Simulation summary

GaN, Zn_{Ga}–Zn_{Ga}, charge -1, spin 1/2, about Cs symmetry, nucleus: Ga with 4 N at 1.93 to 1.95 Å, 1.93 Å from the atom with the most spin by hybrid DFT (HSE06) (remark: the isotropic part lacks core polarization) -> isotropic ⁶⁹Ga hyperfine coupling a -84.5 MHz, axial ⁶⁹Ga hyperfine coupling b (A∥ = a + 2b) -1.70 MHz